Within ωB97M-V//ωB97X-D3(BJ), the gas-phase dissociation GaH2(OiPr)⁻ → GaH2 + OiPr⁻ (remark: not checked against measurements) is found to have a dissociation energy (T = 0 K) of 2.55 eV.
Within ωB97M-V//ωB97X-D3(BJ), the gas-phase dissociation CH2(SiMe3)2⁺ → (CH3)3SiCHSi(CH3)3 + H⁺ (parent molecule: bis(trimethylsilyl)methane) (remark: not checked against measurements) is found to have a dissociation energy (T = 0 K) of 8.92 eV.
Within ωB97M-V//ωB97X-D3(BJ), the unimolecular decomposition SnH2Cl2⁻ → Cl + SnH2Cl⁻ in vacuum (remark: not checked against measurements) is found to have a dissociation energy (T = 0 K) of 2.74 eV.
Within ωB97M-V//ωB97X-D3(BJ), the unimolecular decomposition HfCl3(NCO)⁻ → Cl + HfCl2(NCO)⁻ in vacuum (remark: not checked against measurements) is found to have a dissociation energy (T = 0 K) of 5.10 eV.
the gas-phase dissociation LaCl3(OMe2)⁺ → LaCl2(OMe2)⁺ + Cl was studied in ωB97M-V//ωB97X-D3(BJ) (remark: not checked against measurements), where its dissociation energy (T = 0 K) equals 1.03 eV.
the gas-phase dissociation SiMe2(tBu)⁺ → SiMe(tBu)⁺ + CH3 was studied in ωB97M-V//ωB97X-D3(BJ) (remark: not checked against measurements), where its dissociation energy (T = 0 K) equals 4.13 eV.
the gas-phase dissociation MeSH⁺ → CH2SH⁺ + H (parent molecule: methanethiol) was studied in ωB97M-V//ωB97X-D3(BJ) (remark: not checked against measurements), where its dissociation energy (T = 0 K) equals 2.18 eV.
Within ωB97M-V//ωB97X-D3(BJ), the gas-phase dissociation WCl5(OiPr)⁻ → WCl4(OiPr) + Cl⁻ (remark: not checked against measurements; far from the other functionals) is found to have a dissociation energy (T = 0 K) of 2.46 eV.
Within ωB97M-V//ωB97X-D3(BJ), cleavage of free CrOBr3⁺ into CrBr3 and O with the charge retained on the O fragment (remark: not checked against measurements; unsure, as CCSD(T) disagrees; the double hybrid and the other functionals disagree; a ground state's spin is unsure) is found to have a dissociation energy (T = 0 K) of 7.52 eV.
bond cleavage in isolated Si2H5(NiPr2)⁻ giving SiH2(NiPr2) + SiH3⁻ (parent molecule: (diisopropylamino)disilane) was studied in ωB97M-V//ωB97X-D3(BJ) (remark: not checked against measurements; the ion is at best metastable), where its dissociation energy (T = 0 K) equals 1.08 eV.
the gas-phase dissociation Y(EtCp)2⁻ → Y(EtCp) + EtCp⁻ was studied in ωB97M-V//ωB97X-D3(BJ) (remark: not checked against measurements; spin-contaminated; a ground state's spin is unsure), where its dissociation energy (T = 0 K) equals 2.68 eV.
Within ωB97M-V//ωB97X-D3(BJ), the gas-phase dissociation AsCl2(SH)⁺ → AsCl2 + SH⁺ (remark: not checked against measurements) is found to have a dissociation energy (T = 0 K) of 3.14 eV.
the gas-phase dissociation GeCl(OEt)⁻ → GeCl⁻ + OEt was studied in ωB97M-V//ωB97X-D3(BJ) (remark: not checked against measurements; a structure keeps a stray imaginary mode), where its dissociation energy (T = 0 K) equals 3.41 eV.
the gas-phase dissociation InMe2Cl⁻ → InMeCl + CH3⁻ was studied in ωB97M-V//ωB97X-D3(BJ) (remark: not checked against measurements), where its dissociation energy (T = 0 K) equals 3.47 eV.
the gas-phase dissociation SnMe3(OSiMe3)⁺ → SnMe3 + OSiMe3⁺ (rearranged) was studied in ωB97M-V//ωB97X-D3(BJ) (remark: not checked against measurements), where its dissociation energy (T = 0 K) equals 1.66 eV.
the gas-phase dissociation SeH(iPr)⁻ (in loosely held pieces) → Se(iPr) + H⁻ was studied in ωB97M-V//ωB97X-D3(BJ) (remark: not checked against measurements; the ion is at best metastable), where its dissociation energy (T = 0 K) equals 2.17 eV.
the gas-phase dissociation SiCl2BrI⁺ → SiCl2I + Br⁺ was studied in ωB97M-V//ωB97X-D3(BJ) (remark: not checked against measurements), where its dissociation energy (T = 0 K) equals 5.72 eV.
Within ωB97M-V//ωB97X-D3(BJ), the gas-phase dissociation ReO(OMe)⁺ → ReO + OCH3⁺ (rearranged) (remark: not checked against measurements; a ground state's spin is unsure; lacks the spin-orbit correction) is found to have a dissociation energy (T = 0 K) of 3.67 eV.
the gas-phase dissociation Ru(C4H6)(CO)⁺ → Ru(CO)⁺ + 1,3-C4H6 (ligand: butadiene) was studied in ωB97M-V//ωB97X-D3(BJ) (remark: not checked against measurements; unsure, as CCSD(T) disagrees), where its dissociation energy (T = 0 K) equals 2.96 eV.
Within ωB97M-V//ωB97X-D3(BJ), the gas-phase dissociation Ru(cod)(CO)3⁺ → Ru(cod)(CO)2 + CO⁺ (cod: 1,5-cyclooctadiene) (remark: not checked against measurements) is found to have a dissociation energy (T = 0 K) of 9.00 eV.
Within ωB97M-V//ωB97X-D3(BJ), the unimolecular decomposition RhOF⁻ → F + RhO⁻ in vacuum (remark: not checked against measurements; unsure, as CCSD(T) disagrees) is found to have a dissociation energy (T = 0 K) of 5.61 eV.
the gas-phase dissociation V(iPr)Cl3⁺ (rearranged) → VCl3 + iPr⁺ was studied in ωB97M-V//ωB97X-D3(BJ) (remark: not checked against measurements), where its dissociation energy (T = 0 K) equals 0.66 eV.
Within ωB97M-V//ωB97X-D3(BJ), [Te(NH2)]⁺ → [NH2]⁺ + Te (gas phase) (remark: not checked against measurements; a ground state's spin is unsure) is found to have a dissociation energy (T = 0 K) of 5.19 eV.
Within ωB97M-V//ωB97X-D3(BJ), removal of one neutral C6H6 fragment from the free Mo(C6H6)(CO)⁻ ion to leave Mo(CO)⁻ (remark: not checked against measurements; the double hybrid and the other functionals disagree; a ground state's spin is unsure; spin-contaminated) is found to have a dissociation energy (T = 0 K) of 2.41 eV.
the gas-phase dissociation AsH2(SMe)⁻ → AsH(SMe)⁻ + H was studied in ωB97M-V//ωB97X-D3(BJ) (remark: not checked against measurements), where its dissociation energy (T = 0 K) equals 1.56 eV.
Within ωB97M-V//ωB97X-D3(BJ), the gas-phase dissociation SiF3(NHMe)⁺ → SiF2(NHMe) + F⁺ (remark: not checked against measurements) is found to have a dissociation energy (T = 0 K) of 14.84 eV.
the gas-phase dissociation Te(SH)2⁺ → Te(SH) + SH⁺ was studied in ωB97M-V//ωB97X-D3(BJ) (remark: not checked against measurements), where its dissociation energy (T = 0 K) equals 4.22 eV.
Within ωB97M-V//ωB97X-D3(BJ), the gas-phase dissociation Zr(tBu)Cl3⁺ → Zr(tBu)Cl2⁺ + Cl (remark: not checked against measurements) is found to have a dissociation energy (T = 0 K) of 3.48 eV.
Within ωB97M-V//ωB97X-D3(BJ), the unimolecular decomposition AlOCl2⁻ → Cl + AlOCl⁻ in vacuum (remark: not checked against measurements) is found to have a dissociation energy (T = 0 K) of 5.25 eV.
the unimolecular decomposition SiF3I⁻ → F + SiF2I⁻ in vacuum was studied in ωB97M-V//ωB97X-D3(BJ) (remark: not checked against measurements), where its dissociation energy (T = 0 K) equals 4.46 eV.
the gas-phase dissociation SiF4(py)⁺ (in loosely held pieces) → SiF4⁺ + pyridine (py: pyridine) was studied in ωB97M-V//ωB97X-D3(BJ) (remark: not checked against measurements), where its dissociation energy (T = 0 K) equals 6.12 eV.
Within ωB97M-V//ωB97X-D3(BJ), the gas-phase dissociation LaCl2(OiPr)⁻ → LaCl(OiPr)⁻ + Cl (remark: not checked against measurements) is found to have a dissociation energy (T = 0 K) of 5.37 eV.